Computed values

Calculations on cubic perovskite BaNbO$_{3}$ with DFT (PBEsol) yield a resistivity at 300 K of 8.9 μΩ cm. With r²SCAN+D3(BJ), we obtain for Cs$_{2}$RbKCl$_{4}$ (space group P2/m, monoclinic) a static dielectric constant of 5.0.